We ran HSE06 on r²SCAN geometries on a Ga atom (bonded to 4 O; 2.52 Å from the defect) at interstitial H (charge +1; as a hydroxyl; nearest metals Zn at 2.4 Å, In at 2.5 Å, Ga at 2.5 Å, Ga at 2.5 Å and Zn at 2.6 Å) in non-crystalline In–Ga–Zn oxide with [In]:[Ga]:[Zn] = 2:1:2 (remark: such values missed their lab check; a learned potential made the glass) and found that its quadrupole interaction constant C_Q of the ⁷¹Ga nucleus is 24.1 MHz.

We ran r²SCAN on a Ga atom (bonded to 4 O at 1.81 to 1.91 Å) in amorphous In-Ga-Zn oxide (In:Ga:Zn = 1:1:4) (defect-free, quenched sample 2) (remark: such values missed their lab check; a learned potential made the glass) and found that its quadrupole interaction constant C_Q of the ⁷¹Ga nucleus is 12.1 MHz and its quadrupolar asymmetry parameter η_Q is 0.36.

When a Ga atom (bonded to 4 O at 1.83 to 1.92 Å) (the lower in coupling of 2 such) in amorphous Ga-Zn oxide (Ga:Zn = 2:1) (defect-free, quenched sample 1) is calculated with HSE06 on r²SCAN geometries (remark: such values missed their lab check; a learned potential made the glass), the quadrupole interaction constant C_Q of the ⁷¹Ga nucleus is 14.8 MHz.

We ran HSE06 on r²SCAN geometries on a Ga atom (bonded to 4 O; 3.00 Å from the defect) at interstitial H (charge +1; as a hydroxyl; nearest metals In at 2.6 Å, Zn at 2.7 Å, In at 2.8 Å, Ga at 3.0 Å and In at 3.1 Å) in low-density a-InGaZnO4 model with ρ = 5.53 g·cm⁻³ (remark: such values missed their lab check; a learned potential made the glass) and found that its quadrupole interaction constant C_Q of the ⁷¹Ga nucleus is -14.2 MHz.